Simulation summary

SevenNet-0 (machine-learned potential) run on MgZr4Co5 (space group P4/mmm, #123) finished: lowest optical phonon at the zone centre (negative if imaginary) = 40.29 cm⁻¹
DFT-PBEsol run on ScIn2Ga2N5 (space group Imm2, #44) finished: lowest optical phonon at the zone centre (negative if imaginary) = 78.84 cm⁻¹
SevenNet-l3i5 (machine-learned potential) run on Ti6IrNi (space group Pm-3, #200) finished: lowest optical phonon at the zone centre (negative if imaginary) = 103.8 cm⁻¹
EAM (force field) run on ZrCu8 (space group I4/mmm, #139) finished: lowest optical phonon at the zone centre (negative if imaginary) = 93.97 cm⁻¹